crystal  functional  remark  result
amorphous Ge23Ga17Se60  r2SCAN+rVV10  a learned potential made the glass  vibrational specific heat (harmonic, T = 500 K) 0.322 kJ/(kg K); vibrational specific heat (harmonic, T = 600 K) 0.324 kJ/(kg K)
melt-quenched amorphous Hf0.85Al0.15O1.925  r2SCAN+rVV10  a learned potential made the glass  vibrational specific heat (harmonic, T = 100 K) 0.118 kJ/(kg K); vibrational specific heat (harmonic, T = 150 K) 0.177 kJ/(kg K); vibrational specific heat (harmonic, T = 200 K) 0.225 kJ/(kg K); vibrational specific heat (harmonic, T = 250 K) 0.262 kJ/(kg K); vibrational specific heat (harmonic, T = 300 K) 0.290 kJ/(kg K); vibrational specific heat (harmonic, T = 400 K) 0.325 kJ/(kg K)
melt-quenched amorphous Ge36Sb16Si17Te31  r2SCAN+rVV10  a learned potential made the glass  vibrational specific heat (harmonic, T = 100 K) 0.187 kJ/(kg K); vibrational specific heat (harmonic, T = 150 K) 0.223 kJ/(kg K); vibrational specific heat (harmonic, T = 200 K) 0.242 kJ/(kg K); vibrational specific heat (harmonic, T = 250 K) 0.253 kJ/(kg K); vibrational specific heat (harmonic, T = 300 K) 0.260 kJ/(kg K); vibrational specific heat (harmonic, T = 400 K) 0.267 kJ/(kg K)
melt-quenched amorphous Al0.66La0.34O1.5  r2SCAN+rVV10  a learned potential made the glass  vibrational specific heat (harmonic, T = 500 K) 0.606 kJ/(kg K); vibrational specific heat (harmonic, T = 600 K) 0.631 kJ/(kg K)
a-B8Fe55Hf17P20  r2SCAN meta-GGA  a learned potential made the glass  vibrational specific heat (harmonic, T = 100 K) 0.186 kJ/(kg K); vibrational specific heat (harmonic, T = 150 K) 0.251 kJ/(kg K); vibrational specific heat (harmonic, T = 200 K) 0.288 kJ/(kg K); vibrational specific heat (harmonic, T = 250 K) 0.311 kJ/(kg K); vibrational specific heat (harmonic, T = 300 K) 0.325 kJ/(kg K); vibrational specific heat (harmonic, T = 400 K) 0.341 kJ/(kg K)
amorphous Hf62La30Ta8 oxide  r2SCAN+rVV10  a learned potential made the glass  vibrational specific heat (harmonic, T = 100 K) 0.130 kJ/(kg K); vibrational specific heat (harmonic, T = 150 K) 0.187 kJ/(kg K); vibrational specific heat (harmonic, T = 200 K) 0.231 kJ/(kg K); vibrational specific heat (harmonic, T = 250 K) 0.263 kJ/(kg K); vibrational specific heat (harmonic, T = 300 K) 0.286 kJ/(kg K); vibrational specific heat (harmonic, T = 400 K) 0.315 kJ/(kg K)
amorphous Hf68Ta32 oxide  r2SCAN+rVV10  a learned potential made the glass  vibrational specific heat (harmonic, T = 100 K) 0.116 kJ/(kg K); vibrational specific heat (harmonic, T = 150 K) 0.172 kJ/(kg K); vibrational specific heat (harmonic, T = 200 K) 0.217 kJ/(kg K); vibrational specific heat (harmonic, T = 250 K) 0.250 kJ/(kg K); vibrational specific heat (harmonic, T = 300 K) 0.275 kJ/(kg K); vibrational specific heat (harmonic, T = 400 K) 0.308 kJ/(kg K)
melt-quenched amorphous TiO2-Nb2O5-Bi2O3 (16.9 mol% Nb2O5 and 13 mol% Bi2O3, balance TiO2)  r2SCAN+rVV10  a learned potential made the glass  vibrational specific heat (harmonic, T = 500 K) 0.540 kJ/(kg K); vibrational specific heat (harmonic, T = 600 K) 0.559 kJ/(kg K)
melt-quenched amorphous Sn0.65In0.25Ga0.1O1.825  r2SCAN+rVV10  a learned potential made the glass  vibrational specific heat (harmonic, T = 100 K) 0.159 kJ/(kg K); vibrational specific heat (harmonic, T = 150 K) 0.237 kJ/(kg K); vibrational specific heat (harmonic, T = 200 K) 0.298 kJ/(kg K); vibrational specific heat (harmonic, T = 250 K) 0.343 kJ/(kg K); vibrational specific heat (harmonic, T = 300 K) 0.377 kJ/(kg K); vibrational specific heat (harmonic, T = 400 K) 0.419 kJ/(kg K)
melt-quenched amorphous Al2O3-Lu2O3-TiO2 (29.7 mol% Lu2O3 and 19.8 mol% TiO2, balance Al2O3)  r2SCAN+rVV10  a learned potential made the glass  vibrational specific heat (harmonic, T = 500 K) 0.535 kJ/(kg K); vibrational specific heat (harmonic, T = 600 K) 0.558 kJ/(kg K)
melt-quenched amorphous La2O3-MgO-SiO2 (42.6 mol% MgO and 10.3 mol% SiO2, balance La2O3)  r2SCAN+rVV10  a learned potential made the glass  vibrational specific heat (harmonic, T = 500 K) 0.455 kJ/(kg K); vibrational specific heat (harmonic, T = 600 K) 0.466 kJ/(kg K)
melt-quenched amorphous As17Sb27Se6Te50  r2SCAN+rVV10  a learned potential made the glass  vibrational specific heat (harmonic, T = 100 K) 0.178 kJ/(kg K); vibrational specific heat (harmonic, T = 150 K) 0.198 kJ/(kg K); vibrational specific heat (harmonic, T = 200 K) 0.206 kJ/(kg K); vibrational specific heat (harmonic, T = 250 K) 0.210 kJ/(kg K); vibrational specific heat (harmonic, T = 300 K) 0.213 kJ/(kg K); vibrational specific heat (harmonic, T = 400 K) 0.215 kJ/(kg K)
melt-quenched amorphous Si0.64Al0.36OxNy (N/(N+O) = 0.52)  r2SCAN+rVV10  a learned potential made the glass  vibrational specific heat (harmonic, T = 100 K) 0.200 kJ/(kg K); vibrational specific heat (harmonic, T = 150 K) 0.359 kJ/(kg K); vibrational specific heat (harmonic, T = 200 K) 0.502 kJ/(kg K); vibrational specific heat (harmonic, T = 250 K) 0.625 kJ/(kg K); vibrational specific heat (harmonic, T = 300 K) 0.727 kJ/(kg K); vibrational specific heat (harmonic, T = 400 K) 0.879 kJ/(kg K)
melt-quenched amorphous B0.78Si0.13H0.09 (1.985 g/cm3)  r2SCAN+rVV10  a learned potential made the glass  vibrational specific heat (harmonic, T = 100 K) 0.214 kJ/(kg K); vibrational specific heat (harmonic, T = 150 K) 0.440 kJ/(kg K); vibrational specific heat (harmonic, T = 200 K) 0.677 kJ/(kg K); vibrational specific heat (harmonic, T = 250 K) 0.895 kJ/(kg K); vibrational specific heat (harmonic, T = 300 K) 1.08 kJ/(kg K); vibrational specific heat (harmonic, T = 400 K) 1.36 kJ/(kg K)
melt-quenched amorphous Zr0.77Nb0.23O2.115  r2SCAN+rVV10  a learned potential made the glass  vibrational specific heat (harmonic, T = 100 K) 0.180 kJ/(kg K); vibrational specific heat (harmonic, T = 150 K) 0.284 kJ/(kg K); vibrational specific heat (harmonic, T = 200 K) 0.364 kJ/(kg K); vibrational specific heat (harmonic, T = 250 K) 0.423 kJ/(kg K); vibrational specific heat (harmonic, T = 300 K) 0.466 kJ/(kg K); vibrational specific heat (harmonic, T = 400 K) 0.521 kJ/(kg K)
amorphous Sn42Mg30Zr20Zn8 oxide  r2SCAN+rVV10  a learned potential made the glass  vibrational specific heat (harmonic, T = 500 K) 0.549 kJ/(kg K); vibrational specific heat (harmonic, T = 600 K) 0.567 kJ/(kg K)
melt-quenched amorphous In2O3-SiO2 (41.3 mol% SiO2, balance In2O3)  r2SCAN+rVV10  a learned potential made the glass  vibrational specific heat (harmonic, T = 500 K) 0.485 kJ/(kg K); vibrational specific heat (harmonic, T = 600 K) 0.503 kJ/(kg K)
a-Au1.5Cu28.5Mg70  r2SCAN meta-GGA  a learned potential made the glass  vibrational specific heat (harmonic, T = 500 K) 0.638 kJ/(kg K); vibrational specific heat (harmonic, T = 600 K) 0.643 kJ/(kg K)
melt-quenched amorphous Ta2O5-doped ZrO2 (17 mol% Ta2O5)  r2SCAN+rVV10  a learned potential made the glass  vibrational specific heat (harmonic, T = 500 K) 0.460 kJ/(kg K); vibrational specific heat (harmonic, T = 600 K) 0.476 kJ/(kg K)
amorphous Ge49Sb18Se33  r2SCAN+rVV10  a learned potential made the glass  vibrational specific heat (harmonic, T = 500 K) 0.293 kJ/(kg K); vibrational specific heat (harmonic, T = 600 K) 0.295 kJ/(kg K)
melt-quenched amorphous Ge6Se54Si15Te25  r2SCAN+rVV10  a learned potential made the glass  vibrational specific heat (harmonic, T = 500 K) 0.292 kJ/(kg K); vibrational specific heat (harmonic, T = 600 K) 0.294 kJ/(kg K)
melt-quenched amorphous (Li2O)0.477(B2O3)0.523  r2SCAN+rVV10  a learned potential made the glass  vibrational specific heat (harmonic, T = 500 K) 1.52 kJ/(kg K); vibrational specific heat (harmonic, T = 600 K) 1.63 kJ/(kg K)
melt-quenched amorphous C0.43Si0.31H0.26 (1.889 g/cm3)  r2SCAN+rVV10  a learned potential made the glass  vibrational specific heat (harmonic, T = 500 K) 1.22 kJ/(kg K); vibrational specific heat (harmonic, T = 600 K) 1.32 kJ/(kg K)
amorphous B61Si28Zr11 oxide  r2SCAN+rVV10  a learned potential made the glass  vibrational specific heat (harmonic, T = 500 K) 0.971 kJ/(kg K); vibrational specific heat (harmonic, T = 600 K) 1.04 kJ/(kg K)
a-Ta53Zr47  r2SCAN meta-GGA  a learned potential made the glass; some cells are partly ordered  vibrational specific heat (harmonic, T = 500 K) 0.178 kJ/(kg K); vibrational specific heat (harmonic, T = 600 K) 0.178 kJ/(kg K)
melt-quenched amorphous Ge5S50Te45  r2SCAN+rVV10  a learned potential made the glass  vibrational specific heat (harmonic, T = 100 K) 0.217 kJ/(kg K); vibrational specific heat (harmonic, T = 150 K) 0.257 kJ/(kg K); vibrational specific heat (harmonic, T = 200 K) 0.279 kJ/(kg K); vibrational specific heat (harmonic, T = 250 K) 0.293 kJ/(kg K); vibrational specific heat (harmonic, T = 300 K) 0.301 kJ/(kg K); vibrational specific heat (harmonic, T = 400 K) 0.310 kJ/(kg K)
melt-quenched amorphous B25C65N10 (2.802 g/cm3)  r2SCAN+rVV10  a learned potential made the glass  vibrational specific heat (harmonic, T = 100 K) 0.0991 kJ/(kg K); vibrational specific heat (harmonic, T = 150 K) 0.246 kJ/(kg K); vibrational specific heat (harmonic, T = 200 K) 0.424 kJ/(kg K); vibrational specific heat (harmonic, T = 250 K) 0.609 kJ/(kg K); vibrational specific heat (harmonic, T = 300 K) 0.786 kJ/(kg K); vibrational specific heat (harmonic, T = 400 K) 1.09 kJ/(kg K)
melt-quenched amorphous Si0.49C0.4N0.11 (2.613 g/cm3)  r2SCAN+rVV10  a learned potential made the glass; the glass is under strong stress  vibrational specific heat (harmonic, T = 100 K) 0.171 kJ/(kg K); vibrational specific heat (harmonic, T = 150 K) 0.347 kJ/(kg K); vibrational specific heat (harmonic, T = 200 K) 0.513 kJ/(kg K); vibrational specific heat (harmonic, T = 250 K) 0.652 kJ/(kg K); vibrational specific heat (harmonic, T = 300 K) 0.763 kJ/(kg K); vibrational specific heat (harmonic, T = 400 K) 0.918 kJ/(kg K)
amorphous La50Bi39Hf11 oxide  r2SCAN+rVV10  a learned potential made the glass  vibrational specific heat (harmonic, T = 500 K) 0.305 kJ/(kg K); vibrational specific heat (harmonic, T = 600 K) 0.311 kJ/(kg K)
melt-quenched amorphous As20S27Te53  r2SCAN+rVV10  a learned potential made the glass  vibrational specific heat (harmonic, T = 100 K) 0.198 kJ/(kg K); vibrational specific heat (harmonic, T = 150 K) 0.229 kJ/(kg K); vibrational specific heat (harmonic, T = 200 K) 0.245 kJ/(kg K); vibrational specific heat (harmonic, T = 250 K) 0.254 kJ/(kg K); vibrational specific heat (harmonic, T = 300 K) 0.260 kJ/(kg K); vibrational specific heat (harmonic, T = 400 K) 0.265 kJ/(kg K)
amorphous Hf62Zr38 oxynitride with 47% N  r2SCAN+rVV10  a learned potential made the glass  vibrational specific heat (harmonic, T = 500 K) 0.344 kJ/(kg K); vibrational specific heat (harmonic, T = 600 K) 0.355 kJ/(kg K)
melt-quenched amorphous Zr0.85Ta0.09La0.06O2.015  r2SCAN+rVV10  a learned potential made the glass  vibrational specific heat (harmonic, T = 500 K) 0.501 kJ/(kg K); vibrational specific heat (harmonic, T = 600 K) 0.517 kJ/(kg K)